## SnAgI3 [P1, No. 1]
GGA-PBEsol results
remark: doubtful
mean nearest-neighbor separation: 2.884 angstrom
lattice constant a: 4.384 angstrom
b lattice parameter: 6.381 angstrom
c-axis lattice parameter: 7.306 angstrom

## PdMoGe [P-62m, No. 189], in the TiPdGe lattice
r²SCAN results
mean nearest-neighbor separation: 2.560 angstrom
mean Mo-site bond distance (CN = 11): 2.853 angstrom

## SnRb2H6 [P-3m1, No. 164], in the K2SnH6 lattice
r²SCAN results
mean nearest-neighbor separation: 2.077 angstrom
mean Rb-site bond distance (CN = 12): 2.872 angstrom

## MnGe2I6 [C2/m, No. 12], in the MgGe2I6 lattice
r²SCAN+rVV10 results
mean nearest-neighbor separation: 2.945 angstrom
mean Mn-site bond distance (CN = 6): 2.915 angstrom